We ran r2SCAN with a full core hole on an O atom (neighbours Ga at 1.93 Å (which has 6 O), Ga at 2.02 Å (5 O), In at 2.22 Å (6 O), In at 2.23 Å (6 O); 3.0 Å from the defect) at an O vacancy (charge +2; the missing O was bonded to 2 In and 1 Ga; nearest metals Ga at 2.0 Å, In at 2.2 Å, In at 2.6 Å, In at 3.0 Å and Ga at 3.4 Å) in non-crystalline In-Ga oxide of metal composition In:Ga = 2:1 (remark: such values missed their lab check; a learned potential made the glass) and found that its shift of the onset of the O K-edge absorption (relative to the same atom without the defect) is -0.29 eV and its shift of the centroid of the O K-edge absorption (relative to the same atom without the defect) is 0.24 eV.

We ran LAK with a full core hole on r2SCAN geometries on an O atom (neighbours Zn at 1.91 Å (which has 2 O), Zn at 2.00 Å (4 O), Zn at 2.09 Å (4 O), In at 2.24 Å (6 O); 2.84 Å from the defect) at an O vacancy (charge 0; the missing O was bonded to 1 In and 3 Zn; nearest metals Zn at 1.3 Å, Zn at 1.5 Å, Zn at 2.1 Å, In at 2.6 Å and In at 3.4 Å) in non-crystalline In-Zn oxide of metal composition In:Zn = 1:5 (remark: such values missed their lab check; a learned potential made the glass; includes a lasting rearrangement of the glass) and found that its shift of the onset of the O K-edge absorption (relative to the same atom without the defect) is -0.14 eV and its shift of the centroid of the O K-edge absorption (relative to the same atom without the defect) is -0.17 eV.

When an O atom (neighbours Ga at 1.83 Å (which has 4 O), Zn at 1.88 Å (4 O), Zn at 1.92 Å (4 O); 3.75 Å from the defect) at an O vacancy (charge +2; the missing O was bonded to 1 Ga and 2 Zn; nearest metals Zn at 2.4 Å, Ga at 2.4 Å, Zn at 3.0 Å, Zn at 3.2 Å and Zn at 3.5 Å) in non-crystalline Ga-Zn oxide of metal composition Ga:Zn = 1:2 is calculated with r2SCAN with half a core hole (remark: such values missed their lab check; a learned potential made the glass), the shift of the onset of the O K-edge absorption (relative to the same atom without the defect) is -0.40 eV and the shift of the centroid of the O K-edge absorption (relative to the same atom without the defect) is 0.23 eV.

We ran r2SCAN with a full core hole on an O atom (neighbours Zn at 1.96 Å (which has 4 O), In at 2.11 Å (5 O), In at 2.23 Å (6 O), In at 2.46 Å (5 O); 2.14 Å from the defect) at an O vacancy (charge +2; the missing O was bonded to 2 In and 1 Ga; nearest metals In at 1.7 Å, Ga at 2.1 Å, In at 2.5 Å, Ga at 2.8 Å and Zn at 3.0 Å) in amorphous indium gallium zinc oxide with an atomic ratio of In:Ga:Zn = 2:3:1 (remark: such values missed their lab check; a learned potential made the glass; includes a lasting rearrangement of the glass) and found that its shift of the onset of the O K-edge absorption (relative to the same atom without the defect) is -0.02 eV and its shift of the centroid of the O K-edge absorption (relative to the same atom without the defect) is -0.41 eV.

We ran r2SCAN with half a core hole on an O atom (neighbours Zn at 1.91 Å (which has 4 O), Ga at 1.91 Å (4 O), Zn at 1.96 Å (4 O), In at 2.26 Å (6 O); 2.78 Å from the defect) at an O vacancy (charge 0; the missing O was bonded to 2 In and 1 Zn; nearest metals In at 2.0 Å, Zn at 2.3 Å, In at 2.6 Å, Zn at 2.6 Å and In at 3.0 Å) in amorphous indium gallium zinc oxide with an atomic ratio of In:Ga:Zn = 2:1:3 (remark: such values missed their lab check; a learned potential made the glass; it may ionize in a larger cell) and found that its shift of the onset of the O K-edge absorption (relative to the same atom without the defect) is -0.62 eV and its shift of the centroid of the O K-edge absorption (relative to the same atom without the defect) is -0.22 eV.

We ran r2SCAN with half a core hole on the O atom (of those within 4 Å) whose 1s level changes most at an O vacancy (charge +2) in non-crystalline In-Ga oxide of metal composition In:Ga = 3:1 (remark: such values missed their lab check; a learned potential made the glass; some sites aren't minima in HSE06; some sites include a lasting rearrangement of the glass) and found that its shift of the onset of the O K-edge absorption (relative to the same atom without the defect, mean over the 6 sites where it's bonded to 3 In) is -0.50 eV, its shift of the onset of the O K-edge absorption (relative to the same atom without the defect, mean over the 6 sites where it's bonded to 3 In and 1 Ga) is -0.04 eV, its shift of the onset of the O K-edge absorption (relative to the same atom without the defect, mean over the 8 sites where it's bonded to 4 In) is -0.13 eV, its shift of the centroid of the O K-edge absorption (relative to the same atom without the defect, mean over 35 sites) is -0.15 eV, its shift of the centroid of the O K-edge absorption (relative to the same atom without the defect, lowest of 35 sites) is -0.81 eV and its shift of the centroid of the O K-edge absorption (relative to the same atom without the defect, highest of 35 sites) is 0.41 eV.

When an O atom (neighbours Ga at 1.81 Å (which has 4 O), Ga at 1.83 Å (4 O), Zn at 2.08 Å (5 O); 2.68 Å from the defect) at an O vacancy (charge 0; the missing O was bonded to 3 Ga; nearest metals Ga at 1.6 Å, Ga at 1.7 Å, Ga at 2.3 Å, Ga at 3.2 Å and Ga at 3.3 Å) in non-crystalline Ga-Zn oxide of metal composition Ga:Zn = 5:1 is calculated with r2SCAN with a full core hole (remark: such values missed their lab check; a learned potential made the glass; includes a lasting rearrangement of the glass), the shift of the onset of the O K-edge absorption (relative to the same atom without the defect) is -0.73 eV and the shift of the centroid of the O K-edge absorption (relative to the same atom without the defect) is 0.33 eV.

When an O atom (neighbours Ga at 1.84 Å (which has 4 O), Ga at 1.90 Å (4 O), In at 2.11 Å (5 O); 2.45 Å from the defect) at an O vacancy (charge +2; the missing O was bonded to 2 In and 2 Ga; nearest metals Ga at 2.3 Å, In at 2.4 Å, Ga at 2.4 Å, In at 2.4 Å and Ga at 3.3 Å) in non-crystalline In-Ga oxide of metal composition In:Ga = 1:2 is calculated with r2SCAN with a full core hole (remark: such values missed their lab check; a learned potential made the glass), the shift of the onset of the O K-edge absorption (relative to the same atom without the defect) is -0.09 eV and the shift of the centroid of the O K-edge absorption (relative to the same atom without the defect) is -0.44 eV.

We ran r2SCAN with a full core hole on an O atom (of a hydroxyl; neighbours In at 2.18 Å (which has 5 O), In at 2.30 Å (5 O), In at 2.35 Å (6 O); H at 0.977 Å; 0.98 Å from the defect) at interstitial H (charge +1; as a hydroxyl; nearest metals In at 2.6 Å, In at 2.6 Å, In at 2.7 Å, Ga at 2.8 Å and Ga at 2.8 Å) in low-density a-InGaZnO<sub>4</sub> (ρ = 5.53 g/cm³) (remark: such values missed their lab check; a learned potential made the glass; includes a lasting rearrangement of the glass) and found that its shift of the onset of the O K-edge absorption (relative to the same atom without the defect) is 1.91 eV and its shift of the centroid of the O K-edge absorption (relative to the same atom without the defect) is 0.93 eV.

When an O atom (neighbours Ga at 1.87 Å (which has 5 O), Ga at 1.88 Å (3 O), In at 2.08 Å (5 O); 2.57 Å from the defect) at an O vacancy (charge 0; the missing O was bonded to 1 In and 2 Ga; nearest metals Ga at 1.6 Å, Ga at 1.6 Å, In at 2.9 Å, Ga at 3.1 Å and Zn at 3.1 Å) in amorphous indium gallium zinc oxide with an atomic ratio of In:Ga:Zn = 1:2:1 is calculated with r2SCAN with a full core hole (remark: such values missed their lab check; a learned potential made the glass), the shift of the onset of the O K-edge absorption (relative to the same atom without the defect) is -0.39 eV and the shift of the centroid of the O K-edge absorption (relative to the same atom without the defect) is -0.05 eV.

We ran r2SCAN with a full core hole on an O atom (of a hydroxyl; neighbours Ga at 1.91 Å (which has 4 O), Ga at 1.95 Å (5 O); H at 0.992 Å; 0.99 Å from the defect) at interstitial H (charge +1; as a hydroxyl; nearest metals Ga at 2.3 Å, Ga at 2.5 Å, Ga at 2.6 Å, Ga at 2.7 Å and Ga at 2.9 Å) in amorphous In-Ga oxide (In:Ga = 1:5) (remark: such values missed their lab check; a learned potential made the glass) and found that its shift of the onset of the O K-edge absorption (relative to the same atom without the defect) is 1.62 eV and its shift of the centroid of the O K-edge absorption (relative to the same atom without the defect) is 0.75 eV.

We ran r2SCAN with a full core hole on an O atom (of a hydroxyl; neighbours In at 2.15 Å (which has 6 O), In at 2.16 Å (5 O); H at 1.005 Å; 1.01 Å from the defect) at interstitial H (charge +1; as a hydroxyl; nearest metals Zn at 2.2 Å, In at 2.5 Å, In at 2.7 Å, Zn at 2.8 Å and Zn at 2.9 Å) in non-crystalline In-Zn oxide of metal composition In:Zn = 1:2 (remark: such values missed their lab check; a learned potential made the glass) and found that its shift of the onset of the O K-edge absorption (relative to the same atom without the defect) is 1.70 eV and its shift of the centroid of the O K-edge absorption (relative to the same atom without the defect) is 0.88 eV.

We ran LAK with a full core hole on r2SCAN geometries on an O atom (of a hydroxyl; neighbours In at 2.19 Å (which has 5 O), In at 2.19 Å (6 O), In at 2.25 Å (5 O); H at 0.969 Å; 0.97 Å from the defect) at interstitial H (charge +1; as a hydroxyl; nearest metals In at 2.5 Å, In at 2.6 Å, In at 2.7 Å, Ga at 2.7 Å and Zn at 3.0 Å) in amorphous indium gallium zinc oxide with an atomic ratio of In:Ga:Zn = 5:1:6 (remark: such values missed their lab check; a learned potential made the glass) and found that its shift of the onset of the O K-edge absorption (relative to the same atom without the defect) is 2.46 eV and its shift of the centroid of the O K-edge absorption (relative to the same atom without the defect) is 0.91 eV.

We ran r2SCAN with a full core hole on an O atom (neighbours Ga at 1.84 Å (which has 4 O), Ga at 1.84 Å (4 O), Zn at 2.05 Å (4 O); 2.13 Å from the defect) at an O vacancy (charge +2; the missing O was bonded to 1 Ga and 2 Zn; nearest metals Ga at 1.9 Å, Zn at 2.9 Å, Ga at 2.9 Å, Zn at 3.0 Å and Zn at 3.1 Å) in non-crystalline Ga-Zn oxide of metal composition Ga:Zn = 2:1 (remark: such values missed their lab check; a learned potential made the glass) and found that its shift of the onset of the O K-edge absorption (relative to the same atom without the defect) is -0.51 eV and its shift of the centroid of the O K-edge absorption (relative to the same atom without the defect) is -0.06 eV.

When an O atom (neighbours Zn at 1.92 Å (which has 4 O), In at 2.05 Å (5 O), In at 2.12 Å (5 O); 2.5 Å from the defect) at an O vacancy (charge +2; the missing O was bonded to 3 In and 1 Zn; nearest metals In at 2.3 Å, In at 2.5 Å, In at 2.6 Å, In at 2.8 Å and Zn at 2.9 Å) in amorphous In-Zn oxide (In:Zn = 2:1) is calculated with r2SCAN with half a core hole (remark: such values missed their lab check; a learned potential made the glass; includes a lasting rearrangement of the glass), the shift of the onset of the O K-edge absorption (relative to the same atom without the defect) is -0.27 eV and the shift of the centroid of the O K-edge absorption (relative to the same atom without the defect) is 0.04 eV.

When an O atom (neighbours Ga at 1.84 Å (which has 4 O), Ga at 1.88 Å (4 O), Ga at 1.97 Å (3 O); 3.52 Å from the defect) at an O vacancy (charge 0; the missing O was bonded to 1 Ga and 3 Zn; nearest metals Ga at 1.6 Å, Zn at 1.7 Å, Zn at 2.6 Å, Zn at 2.8 Å and Ga at 3.2 Å) in non-crystalline Ga-Zn oxide of metal composition Ga:Zn = 1:5 is calculated with r2SCAN with a full core hole (remark: such values missed their lab check; a learned potential made the glass), the shift of the onset of the O K-edge absorption (relative to the same atom without the defect) is -0.05 eV and the shift of the centroid of the O K-edge absorption (relative to the same atom without the defect) is -0.01 eV.